First-principles data

compound  symmetry  case  theory  remark  result
ZrTiGe2Si2  C2  -  GGA-PBE  -  cell volume per atom 16.4 Å³ per atom
Hf3TiN4  Pm-3m, cubic  Zr replacing Ti, on 1 of 4 sublattice sites  AM05  doubtful: it includes the strain energy of another functional's geometry  energy of substitution -0.19 eV
ZrTiNbN3(0 1 0) surface  Imm2, orthorhombic  film 8.8 angstroms in thickness  GGA-PBEsol  -  DOS within ~0.2 eV of E_F 0.484 states/eV per atom
BaMg2  -  film with its surfaces parallel to the (10-10) planes, thickness: approx. 11 Å  DFT-LDA  -  DOS within ~0.2 eV of E_F 0.966 states/eV per atom